Computed values

HSE06+D3 predicts that spinel Co3O4 (remark: D3 may have made this false) has a highest Γ phonon frequency (with NAC) of 760 1/cm.

HSE06 hybrid DFT gives 3C-CSi a highest Γ phonon frequency (with NAC) of 995 1/cm and a wavenumber of the LO mode at the zone centre of 995 1/cm. In experiments on it, the zone-centre LO phonon is 972.7 cm⁻¹ (3C, zero-pressure intercept of fit to pressure data, Raman scattering).

r²SCAN, harmonic gives KNb3O8 [Cmcm] a highest Γ phonon frequency (with NAC) of 1000 1/cm.

DFT-LDA gives cubic double perovskite Ba2MgO6W a highest Γ phonon frequency (with NAC) of 825 1/cm.

PBEsol, harmonic, on the crystal relaxed again in that gives α-GaTe a highest Γ phonon frequency (with NAC) of 278 1/cm.

r²SCAN+D3 gives spinel CdCr2O4 (remark: with HSE06's ε∞) a highest Γ phonon frequency (with NAC) of 697 1/cm.

HSEsol predicts that sulvanite Cu3VS4 [P-43m] has a highest Γ phonon frequency (with NAC) of 484 1/cm.

PBE+D3 predicts that Mn3O4 [I41/amd] (remark: D3 may have made this false) has a highest Γ phonon frequency (with NAC) of 618 1/cm.

B3LYP predicts that huebnerite MnO4W has a highest Γ phonon frequency (with NAC) of 886 1/cm.

HSE06+D3 gives zincblende MnS a highest Γ phonon frequency (with NAC) of 361 1/cm and a wavenumber of the LO mode at the zone centre of 361 1/cm.

revPBE+D3 gives m-LaO4V a highest Γ phonon frequency (with NAC) of 915 1/cm.

r²SCAN+D4 gives InTe [Fm-3m] (remark: the same as without the splitting, since it is a metal in r²SCAN+D4) a highest Γ phonon frequency (with NAC) of 86.1 1/cm.

BLYP predicts that fluorite-type Cl2Sr [Fm-3m] has a highest Γ phonon frequency (with NAC) of 210 1/cm and a wavenumber of the LO mode at the zone centre of 210 1/cm. Experiment gives it a zone-centre LO phonon of 223 cm⁻¹ (fluorite, single crystal, 300 K, infrared reflectivity).

DFT (PBEsol) predicts that perovskite CoF3Rb has a highest Γ phonon frequency (with NAC) of 446 1/cm.

DFT (PBE) gives fluorite CaF2 a highest Γ phonon frequency (with NAC) of 448 1/cm and a wavenumber of the LO mode at the zone centre of 448 1/cm. When it is measured, the zone-centre LO phonon is 472 cm⁻¹ (fluorite, 80 K).

BEEF-vdW gives MAX-phase CGeV2 (remark: the same as without the splitting, since it is a metal in BEEF-vdW) a highest Γ phonon frequency (with NAC) of 670 1/cm.

r²SCAN0 predicts that cubic BAs [F-43m] has a highest Γ phonon frequency (with NAC) of 731 1/cm and a wavenumber of the LO mode at the zone centre of 731 1/cm. Measurements on it find a zone-centre LO phonon of 714 cm⁻¹ (zinc blende, Raman scattering).

HSE06 hybrid DFT gives BiITe [P3m1] a highest Γ phonon frequency (with NAC) of 156 1/cm.

PBE+D3 predicts that NNaO2 [Imm2] has a highest Γ phonon frequency (with NAC) of 1333 1/cm.

PET-MAD, harmonic, on a structure that the potential relaxed and DFT didn't gives diamond-cubic Ge [Fd-3m] (remark: the same as without the splitting, since it has no polar mode) a highest Γ phonon frequency (with NAC) of 286 1/cm. Experimentally, it has a zone-centre LO phonon of 301 cm⁻¹ (diamond, 298 K).

revPBE+D3 gives AgAuTe4 [P2/c] (remark: the same as without the splitting, since it is a metal in revPBE+D3) a highest Γ phonon frequency (with NAC) of 172 1/cm.

HSE06+D3 gives zinc-blende AlP [F-43m] a highest Γ phonon frequency (with NAC) of 521 1/cm and a wavenumber of the LO mode at the zone centre of 521 1/cm. Experiment gives it a zone-centre LO phonon of 15 THz (cubic).

HSE06 hybrid DFT gives zircon-type LuO4V [I41/amd] a highest Γ phonon frequency (with NAC) of 995 1/cm.

HSE06 hybrid DFT predicts that AlSb [F-43m] has a highest Γ phonon frequency (with NAC) of 339 1/cm and a wavenumber of the LO mode at the zone centre of 339 1/cm. As measured, it has a zone-centre LO phonon of 42 meV (infrared reflectivity).

RPBE gives elpasolite AgBiBr6Cs2 a highest Γ phonon frequency (with NAC) of 147 1/cm.

DFT-LDA predicts that hexagonal close-packed Zn (remark: the same as without the splitting, since it has no polar mode) has a highest Γ phonon frequency (with NAC) of 170 1/cm.

BLYP predicts that GdFeO3-type O3TiY (remark: the same as without the splitting, since it is a metal in BLYP) has a highest Γ phonon frequency (with NAC) of 498 1/cm.

r²SCAN+U, harmonic predicts that CrCuO2 [R-3m] (remark: with Born charges and ε∞ in PBEsol+U) has a highest Γ phonon frequency (with NAC) of 744 1/cm.

vdW-DF-cx gives EuGeKS4 [P21] (remark: the same as without the splitting, since it is a metal in vdW-DF-cx) a highest Γ phonon frequency (with NAC) of 399 1/cm.

BLYP predicts that olivine LiNiO4P has a highest Γ phonon frequency (with NAC) of 1088 1/cm.

vdW-DF-cx gives rock-salt LaS [Fm-3m] (remark: the same as without the splitting, since it is a metal in vdW-DF-cx) a highest Γ phonon frequency (with NAC) of 270 1/cm.

OFR2 gives V2AlC MAX phase [P63/mmc] (remark: the same as without the splitting, since it is a metal in OFR2) a highest Γ phonon frequency (with NAC) of 699 1/cm.